Calculated properties

LAK on r2SCAN geometries run on reduced-density amorphous InGaZnO4 (ρ = 5.24 g cm⁻³), O atom (bonded to 3 In and 1 Zn; to 3 In without the defect; 3.29 Å from the defect) at an O vacancy holding one H (charge -1; as H on metal; the missing O was bonded to 1 In, 1 Ga and 1 Zn; nearest metals Zn at 1.5 Å, Ga at 1.9 Å, In at 2.2 Å, Zn at 2.7 Å and In at 3.1 Å) (remark: such values missed their lab check; a learned potential made the glass; metals trap two of the electrons, and in HSE06 such forms are almost never as stable as charge +1) finished: oxygen-17 quadrupolar coupling C_Q = -2.58 MHz
transition-state theory on r2SCAN+rVV10 run on hydroxylated m-ZrO2(-111) slab carrying 4.5 bridging OH per nm², reaction HfCl4 → HfCl3* + Cl*, 1.33 nm² cell, gas at 10 Pa (remark: this method missed its lab check on sticking probabilities; an unconfirmed saddle; includes a rearrangement of the surface; the product can fall back, so it assumes a further step that takes 1 s; the product is barely a minimum; the saddle may be that of another motion; with estimated vibrations) finished: log10 of the net turnover frequency in s⁻¹ at 150 °C, neglecting competing reactions = -16.1, log10 of the net turnover frequency in s⁻¹ at 250 °C, neglecting competing reactions = -13.0, log10 of the net turnover frequency in s⁻¹ at 350 °C, neglecting competing reactions = -10.9, log10 of the net turnover frequency in s⁻¹ at 450 °C, neglecting competing reactions = -9.4
r2SCAN+rVV10 on rescaled rev-vdW-DF2 geometries run on subsurface interstitial N under the Si-terminated C54-TiSi2(111) surface, axes a < b < c, 1.5 N atoms/nm², most stable site up to 2.15 Å deep (remark: the same calculation in rev-vdW-DF2 missed its lab check on pure metals; the clean surface is partly reconstructed) finished: absorption energy of N relative to NH3(g) − 3/2 H2(g) (negative = exothermic) = 0.49 eV, relative energy (on-surface nitrogen taken as zero) = 0.83 eV
ωB97M-V//ωB97X-D3(BJ) run on gaseous RhF2(OH)⁺, cation of: difluoro(hydroxo)rhodium (remark: a ground state's spin is unsure) finished: spin multiplicity of the lowest electronic state = 2
r2SCAN+rVV10 run on RuAl(110) slab, initially bare, with Cl surface coverage of 16.0 atoms per square nanometre, 1.00 nm² cell (remark: a rebuilt layer, which a real surface needn't reach; from a provisional projection; r2SCAN+rVV10's magnetism here may be an artefact) finished: initial-state average ICOHP of the back bonds to Ru left unbroken, for surface Al that gains 1 added Cl neighbors = -1.89 eV, average Al-Ru back-bond ICOHP after surface modification (unbroken bonds, surface Al with 1 added Cl) = -1.62 eV
HSE06 (partly with r2SCAN force constants) + T-matrix and Boltzmann transport run on 3C-SiC in F-43m, Ba on Si's site, charge +2, 4 unpaired electrons, no free-carrier scattering, 1e20 defects/cm³, 300 K, relaxation-time approximation (remark: the same calculation in r2SCAN missed its lab check on dopants that give free carriers; the defect's scattering is probably a little low; leaves out scattering by the defect's spin or reorientation; may not be converged in the phonon mesh) finished: frequency below which phonons contribute 50% of κL = 5.5 THz, mean free path below which phonons carry 50% of the heat = 140 nm
DFT (LDA) run on wurtzite ZnO doped with 8.33% Cd on the cation sites, stress-free, one quasi-random Zn44Cd4O48 cell, uniform polarization reversal through the layered hexagonal structure (remark: not checked against measurements) finished: ΔEsw (switching barrier) = 119.8 meV per formula unit, energy of the polarization-reversed state with respect to the starting state, for a fixed dopant arrangement = 0.0 meV per formula unit, spontaneous polarisation along c, taken as half the switched charge = 86.2 μC/cm²
DFT (LDA) run on Sc-substituted polar orthorhombic Hf0.5Zr0.5O2 with Sc on 6.25% of cation sites and 1.56% of the O sites vacant to compensate it, (001) film at +3% biaxial strain, one quasi-random Hf15Zr15Sc2O63 cell (remark: not checked against measurements) finished: orientationally averaged static dielectric constant, clamped cell = 25.9, εzz^S (static, z along the film normal) = 26.0, mean optical dielectric constant = 5.28, static relative permittivity εr along the long axis a at constant strain = 22.0, static dielectric constant along b at fixed strain = 29.6, static dielectric constant along the polar c axis at fixed strain = 26.0
HISS run on substitutional nitrogen impurity (N_O) in amorphous In-Ga-Zn-O of composition In:Ga:Zn = 4:2:3, at an O site originally bonded to In at 2.07 Å, In at 2.10 Å, In at 2.17 Å (remark: a learned potential made the glass; not checked against measurements, and a related check on crystals missed; a single hole may be bound too weakly; one site in one model) finished: correlation energy U including structural relaxation = 0.53 eV
DFT-r2SCAN run on B at the Cu(111)/bcc Ta(110) coincidence interface, most stable site, one solute atom per 0.78 nm², matched at 14:10 surface cells, rotated by 10.2°, Ta strained by 3.1% and -2.7% (remark: an idealized interface, with no sites tried inside the Ta) finished: shortest B-Cu distance from the solute = 2.01 Å, shortest B-Ta distance from the solute = 2.19 Å, Bader charge of the B solute = -1.09 e, Voronoi atomic volume of segregated B = 9.6 Å3
LAK + defect scattering theory run on tantalum metal (Ta) in No. 229, interstitial O finished: dilute-limit defect resistivity per at.% = 5.14 μΩ cm per at.%
DFT-PBEsol run on Σ19 (331)[1-10] symmetric tilt grain boundary in diamond-cubic Ge (remark: not checked against measurements; may not be converged) finished: separation work = 2.07 J/m²
DFT-PBEsol run on hcp Co in P63/mmc, Mg on Co's site (remark: the same calculation in RPBE missed its lab check) finished: lowest eigenvalue of the elastic dipole tensor (positive for lattice expansion) = 6.5 eV, median of the three elastic dipole tensor eigenvalues (positive when the crystal tends to expand) = 6.5 eV, largest eigenvalue of the defect force-dipole tensor (positive when the defect expands the lattice) = 7.7 eV
LAK + Landauer transport run on C at the grain boundary of a Σ3 (112)[1-10] symmetric tilt bicrystal of fcc Rh, interstitial, 2.83 solute atoms per nm² (remark: the same calculation in r2SCAN missed its lab check on pure metals' clean boundaries; may not be converged) finished: increase in resistance-area product over the clean boundary = 0.023 fΩ m², ASR (area-specific resistance) = 0.370 fΩ m², average probability of electron reflection = 46.3 %, Landauer–Büttiker conductance per unit area = 1.250 ×10¹⁵ S/m²
scalar-relativistic ωB97M-V run on an isolated pair of neutral Cd and Xe atoms, lowest electronic state found, relative to the separate atoms (remark: not checked against measurements) finished: interatomic potential at 0.8 Å = 740.0 eV, interatomic potential at 0.9 Å = 473.9 eV, interatomic potential at 1 Å = 301.6 eV, interatomic potential at 1.1 Å = 193.9 eV, interatomic potential at 1.2 Å = 127.0 eV, interatomic potential at 1.3 Å = 85.04 eV
r2SCAN+rVV10 run on OH/H2O-terminated GaN(0001) (3:1, one ligand on every top Ga) after HF adsorption at 3.8 nm⁻², removal of one surface atom as GaF3(g), 1.05 nm² cell (remark: not checked against measurements; a rebuilt layer, which a real surface needn't reach; an upper bound; the polar slab has an unscreened field; the starting surface has a lower form) finished: removal energy at the easiest site found, with any ligands taken from the surface = 3.19 eV
DFT-r2SCAN run on amorphous 4:1:1 indium-gallium-zinc oxide, O atom (neighbours Zn at 1.94 Å (which has 4 O), In at 2.11 Å (5 O), In at 2.17 Å (6 O), In at 2.17 Å (6 O); 2.59 Å from the defect) at interstitial H (charge 0; as H on metal; nearest metals Zn at 1.7 Å, In at 2.7 Å, In at 2.7 Å, In at 2.8 Å and In at 3.0 Å) (remark: a learned potential made the glass; this form is never the stable one in HSE06) finished: Ns↑ − Ns↓ in the atom's PAW sphere = 0.003 electrons, p-orbital spin population in the atom's PAW sphere = 0.051 electrons
DD-RSH-CAM run on zinc-blende ZnSe in F-43m, N on Se's site (remark: this method missed its lab check) finished: (0/-) thermodynamic transition level above the valence band edge = 0.29 eV, (0/-) thermodynamic transition level below the conduction band edge = 2.79 eV [experimental value: ZnSe (F-43m): defect level above the valence band 103 meV (for N, acceptor, ion-implanted, photoluminescence), defect level above the valence band 92 meV (for N, acceptor, approximate value)]
DFT-r2SCAN run on amorphous 1:2:1 indium-gallium-zinc oxide, O atom (bonded to 2 In and 1 Ga at 1.86 to 2.08 Å), defect-free, quenched sample 2 (remark: such values missed their lab check; a learned potential made the glass) finished: oxygen-17 quadrupolar coupling C_Q = 4.61 MHz, electric-field-gradient (EFG) asymmetry η = 0.38
LC-ωPBE-D3(BJ)/SMD//B3LYP-D4 run on Si–C bond cleavage by aqueous OH⁻ in the low-k organosilicate cluster model SiF3-CH3, 3 further explicit waters, etchant at 1 mol/L, associative path (remark: this method missed its lab check) finished: relative Gibbs energy of the pre-reactive complex (25 °C, separated reactants as zero) = 34.1 kJ/mol, Gibbs free energy of the first transition state (Si-O bond formation and H transfer) relative to the separated reactants at 25 °C = 41.7 kJ/mol, G(adduct intermediate) − G(separated reactants) at 25 °C = -41.0 kJ/mol, Gibbs energy of the second transition state relative to the separated reactants (Si-O forms, Si-C breaks and H transfer, 25 °C) = 97.7 kJ/mol, relative free energy of the product complex (PC) at 25 °C, with the sum of the isolated reactants set to zero = -142.3 kJ/mol
rev-vdW-DF2 run on C in place of one Si atom in the top plane of the Si-terminated MnP-type RhSi(011) surface, axes b < a < c finished: height of C relative to the top atomic plane of the clean surface = -0.22 Å, off-site displacement of C = 0.47 Å, nearest-neighbor C–Rh distance = 2.00 Å, q_Bader(C) = -0.46 e, maximum relaxation distance of any host atom = 0.73 Å
B2GP-PLYP-D3(BJ)//ωB97X-D3(BJ) run on reaction Ti(NH3)(g) → Ti(g) + NH3(g) (remark: not checked against measurements; a ground state's spin is unsure) finished: bond cleavage energy at 0 K = 0.61 eV
DFT-r2SCAN run on MoSi2 in I4/mmm, Ag on Mo's site finished: Ag Bader charge = -0.27 e, atomic magnetic moment of silver = 0.0 μB, relaxation volume ΔV_rel = 5.9 Å3, closest Ag-Si contact = 2.67 Å, closest Ag-Mo contact = 3.21 Å
ωB97M-V//ωB97X-D3(BJ) run on gaseous HfCl(OMe)3, name: chlorotrimethoxohafnium (remark: the ion is at best metastable) finished: Hf 5d character of the excess-electron orbital in the relaxed anion = 57 %, Hf 6s character of the excess-electron orbital in the relaxed anion = 34 %, r_rms (added-electron orbital, anion at its optimized geometry) = 1.9 Å
DD-r2SCAN run on alpha-quartz silicon dioxide in No. 154, substitutional As impurity at the Si site paired with interstitial H, net spin 1 μB at charge -1 and 0 μB at charge -2, in a metastable form at charge -1 (remark: one charge is never the lowest (negative U); the pair isn't bound at some charges) finished: mass-weighted structural difference ΔQ = (Σ mi ΔR_i²)^½ between charge states -1 and -2 = 5.26 amu^½ Å, largest atomic displacement between the -1 and -2 charge states = 0.62 Å
rev-vdW-DF2 run on Sb on Ge's site in free-standing monolayer GeSe (puckered) (remark: the same atoms are lower as another defect; an unsure charge correction; such values missed their lab check) finished: (-/2-) thermodynamic transition level above the valence band edge = 1.72 eV, (-/2-) thermodynamic transition level below the conduction band edge = -0.54 eV, vacuum-referenced (-1/-2) charge transition level = -2.99 eV
harmonic transition-state theory on rev-vdW-DF2 run on reaction PtF6* + Si* → PtF5* + SiF* on Si-terminated PtSi(011) (axes b < a < c) (remark: this method missed its lab check on barriers; the surface itself rearranges; DFT didn't follow the whole path) finished: log₁₀(k1/s⁻¹), forward step, per site with θ = 1 for each adsorbed reactant, T = 200 °C = 4.2, log₁₀(k1/s⁻¹), forward step, per site with θ = 1 for each adsorbed reactant, T = 300 °C = 5.6, log₁₀(k1/s⁻¹), forward step, per site with θ = 1 for each adsorbed reactant, T = 400 °C = 6.6, log10 of the reverse rate constant in s⁻¹ at 300 °C, per site at unit coverages = -14.4
r2SCAN+rVV10 run on initially bare rutile SnO2(110), after adsorbing 4.7 HCl per nm², 1.29 nm² cell (remark: sensitive to the slab's thickness) finished: q_H from Bader charge analysis, averaged over added H with 1 O in the first coordination shell = 0.63 e, mean H-O bond distance for added H coordinated to 1 O = 0.987 Å
scalar-relativistic CCSD(T) run on neutral Na atom interacting with a neutral Sr atom in vacuum, lowest electronic state found, relative to the separate atoms (remark: not checked against measurements) finished: interatomic potential at 0.3 Å = 3283.0 eV, interatomic potential at 0.35 Å = 2238.1 eV, interatomic potential at 0.4 Å = 1589.1 eV, interatomic potential at 0.45 Å = 1169.8 eV, interatomic potential at 0.5 Å = 883.2 eV, interatomic potential at 0.6 Å = 512.0 eV
B2GP-PLYP-D3(BJ)//ωB97X-D3(BJ) run on gaseous Sb(SH)3, name: tris(sulfanyl)antimony (remark: not checked against measurements) finished: vertical IP = 9.04 eV, AIE = 8.63 eV, VEA = 0.07 eV, EA_ad = 1.13 eV, E(neutral) − E(anion) at the anion's equilibrium geometry = 2.61 eV
DFT-r2SCAN run on LaIr2As2 in No. 129, r2SCAN structure finished: vF (Fermi-surface average) = 4.71 ×10⁵ m/s
transition-state theory on r2SCAN+rVV10 run on clean (111) facet of Cu, MoO2Cl2 adsorbed on a full inhibitor layer of acetic acid (bound by AcOH → C2H3O2* + ½ H2; 6.7 per nm²), 1.48 nm² cell (remark: not checked against measurements; with estimated vibrations) finished: 250 °C rate constant for desorption as the intact molecule, as log10(k/s⁻¹) = 12.6